DFT results

Au₈In₂Ge (Immm, orthorhombic), (0 0 1) slab, 5.9 Å film / TM (remark: doubtful: it includes the strain energy of another functional's geometry) / surface energy γ 1.2 J m⁻²
ScInN₂ (P3m1, trigonal), (112̄0) slab, 3.6 Å film / N12 (remark: doubtful: it includes the strain energy of another functional's geometry) / surface energy γ 1.3 J m⁻²
perovskite LuGaO3 (Pnma), (100) surface, 8.3 Å film / HSE06 / surface energy γ 1.4 J m⁻²
Ru2CoAl3 (P-3m1), (11-20) surface, 10.4 Å film / HSE06 (remark: doubtful: it includes the strain energy of another functional's geometry) / surface energy γ 2.0 J m⁻²
Y₄CuZn₂Ga (R3̄m, rhombohedral), (112̄0) slab, 7.4 Å film / r2SCAN / surface energy γ 1.1 J m⁻²
In₃GaTe₄ (R3̄m, rhombohedral), (112̄0) slab, 4.3 Å film / r2SCAN / surface energy γ 0.1 J m⁻²
TaAl (I4₁/amd, tetragonal), (1 0 1) slab, 10.7 Å film / SCAN+rVV10 (remark: doubtful: it includes the strain energy of another functional's geometry) / surface energy γ 2.4 J m⁻²
BaFe₂H₆ (P6/mmm, hexagonal), (101̄1) slab, 12.3 Å film / GAM (remark: doubtful: it includes the strain energy of another functional's geometry) / surface energy γ 0.5 J m⁻²
RbNaTlBi (R3m, rhombohedral), (112̄0) slab, 10.6 Å film / PBEsol / surface energy γ 0.3 J m⁻²
RhSn4 (P4/nbm), (101) surface, 8.5 Å film / PET-OMat-S (machine-learned potential) / surface energy γ 0.6 J m⁻²
HgIn₄P₄S (R3m, rhombohedral), (112̄0) slab, 8.3 Å film / PET-MAD-S 1.6 (machine-learned potential) / surface energy γ 0.6 J m⁻²
BaPdZnSb₂ (P4/nmm, tetragonal), (1 1 0) slab, 9.5 Å film / vdW-DF2 (remark: doubtful: it includes the strain energy of another functional's geometry) / surface energy γ 0.5 J m⁻²
Sn₃Ge₄C (P3m1, trigonal), (112̄0) slab, 4.0 Å film / WC (remark: doubtful: it includes the strain energy of another functional's geometry) / surface energy γ 0.7 J m⁻²
BeGeN₂ (Pna2₁, orthorhombic), (1 0 0) slab, 7.7 Å film / r2SCAN / surface energy γ 2.1 J m⁻²
Ti₂Mo₆Al (C2/m, monoclinic), (1 0 0) slab, 12.1 Å film / MACE-MPA-0 (machine-learned potential) / surface energy γ 3.1 J m⁻²
Y₄Sc₃ (I4/mmm, tetragonal), (1 0 1) slab, 3.4 Å film / PET-OMat-S (machine-learned potential) / surface energy γ 1.1 J m⁻²